First-principles data

cubic AlCr₄CuSe₈ [F4̄3m], uniaxial [110] strain of -2% / PET-OMat-S (machine-learned potential) / energy relative to the unstrained cell 2.369 meV/atom / uniaxial stress, positive in tension -1.806 GPa
cubic GaFeMnV [F4̄3m], uniaxial [111] strain of +3.6% / PET-OMat-S (machine-learned potential) / energy relative to the unstrained cell 12.63 meV/atom / uniaxial stress, positive in tension 9.039 GPa
brownmillerite Fe₂Sr₂O₅ [Pbcm], uniaxial [010] strain of +0.8% / SevenNet-0 (machine-learned potential) / energy relative to the unstrained cell 0.303 meV/atom / uniaxial stress, positive in tension 0.885 GPa
rhombohedral Hg₅SSeTe₃ [R3m], +1.6% isotropic strain within the (0001) plane / r²SCAN / energy relative to the unstrained cell 3.724 meV/atom / mean in-plane stress, positive in tension 1.145 GPa
cubic Co₃CrS₄ [P4̄3m], -1% isotropic strain within the (001) plane / PBEsol / energy relative to the unstrained cell 1.703 meV/atom / mean in-plane stress, positive in tension -1.593 GPa
orthorhombic Zn₃Cu₂Ni₃ [Immm], (001) biaxial strain, ε_∥ = +3%, ε_⊥ = 0 / PET-OMat-S (machine-learned potential) / energy relative to the unstrained cell 21.61 meV/atom / mean in-plane stress, positive in tension 8.822 GPa
Ni6SiGe [P4/mmm], -2% uniaxial strain along [100] / r²SCAN / energy relative to the unstrained cell 2.978 meV/atom / uniaxial stress, positive in tension -4.157 GPa
trigonal Sn₄Si₃Ge [P3m1], +1.5% isotropic strain within the (0001) plane / r²SCAN / energy relative to the unstrained cell 5.358 meV/atom / mean in-plane stress, positive in tension 2.096 GPa